DFT results

Task: estimate the r2SCAN result for RhInSn (F-43m).
Answer: net magnetization 0.00 μB/atom

Q: What does HSE06 give for SrBiO2I (Cmcm)?
A: The net magnetization is 0.00 μB/atom.